First-principles data

Within GGA-PBEsol, LaPtGaN (lanthanum platinum gallium nitride) in P4/nmm (uniaxially strained by +1.2% along [100]) is found to have a theoretical band gap of 0.0 eV. Mg3Be2Se2Te3 in Imm2 was studied in GGA-PBEsol, where its theoretical band gap equals 2.0 eV. Within GW (G0W0@r2SCAN), La4NiO8 (lanthanum nickel oxide) in Cmmm is found to have a theoretical band gap of 2.4 eV. Within r2SCANh, C8H6IN in P-1 is found to have a theoretical band gap of 4.0 eV. Nb4Ru5Cu intermetallic in C2/m was studied in HSE, where its theoretical band gap equals 0.0 eV. Within r2SCAN+rVV10, Ba2FeTaO6 in P4/mmm (-1.6% biaxial strain in the (001) plane) (remark: not the ground state) is found to have a theoretical band gap of 0.0 eV. Within HSE, NaCrTe2 (sodium chromium telluride) in R-3m (fixed AgCrTe2 cell) is found to have a theoretical band gap of 0.5 eV. C10H10Cl2CdN6O2 in P-1 was studied in evGW0@PBEsol, where its theoretical band gap equals 5.4 eV. BiInO3 (bismuth indium oxide) in P2/m was studied in GGA-PBEsol, where its theoretical band gap equals 1.4 eV. Within HSE06+D3(BJ), C2H4O2SSe in Pc (at 4.5 GPa) is found to have a theoretical band gap of 4.0 eV. Within rev-vdW-DF2, C4F12O5Sb2 in C2/c (P = 4 GPa) is found to have a theoretical band gap of 4.1 eV. Within MS0, MgAgAlSe3 in Cm is found to have a theoretical band gap of 1.4 eV. Within HSE, CdZn4S2Se3 in R3m (+1.2% biaxial strain in the (0001) plane) is found to have a theoretical band gap of 2.3 eV. Within HSE, Gd3S2F4 in I4/mmm (uniaxially strained by -3% along [001]) is found to have a theoretical band gap of 0.0 eV. Within sX-LDA, ZnCd4S4Se in P1 (-1.5% uniaxial strain along [010], other dimensions held) is found to have a theoretical band gap of 1.8 eV. Within HSE, VTiAs2 (vanadium titanium arsenide) in Pmc21 is found to have a theoretical band gap of 0.0 eV. L12 ScIr3 was studied in GGA-PBEsol, where its theoretical band gap equals 0.0 eV. Within HSE, Pb3S4 in Pbam is found to have a theoretical band gap of 0.5 eV. Within HSE, In2BSbAs2 in Imm2 is found to have a theoretical band gap of 0.0 eV. Within HSEsol, Si3GeC2 in Cmc21 (uniaxially strained by +0.5% along [100]) is found to have a theoretical band gap of 1.7 eV. MoPt3 intermetallic in Pm-3m (-1.5% (001) biaxial strain) was studied in HSE, where its theoretical band gap equals 0.0 eV. Within LDA, rock-salt NaCl is found to have a theoretical band gap of 5.1 eV. In the lab, it shows a band gap of 8.7 eV (single crystal, direct). C8H8O2Te2 in P-1 was studied in rMGGAC, where its theoretical band gap equals 0.9 eV. CrCoCuCd intermetallic in P4/nmm (fixed CrCoCuIn cell) was studied in r²SCAN, where its theoretical band gap equals 0.0 eV.